{"compound": "trigonal HgZnSSe", "space_group": "P3m1, #156", "method": "PBE0", "calculated Eg^dir [eV]": 1.355}
{"compound": "trigonal InAl5N6", "space_group": "P3m1, #156", "method": "PBEsol", "calculated Eg^dir [eV]": 1.433}
{"compound": "tetragonal KBa4Sb3O", "space_group": "I4/mcm, #140", "system": "-2.25% (010) biaxial strain", "method": "r²SCAN+D4", "calculated Eg^dir [eV]": 1.290}
{"compound": "cubic perovskite CaHfO3", "space_group": "Pm-3m, #221", "system": "external pressure of 9 GPa", "method": "LDA", "calculated Eg^dir [eV]": 3.732}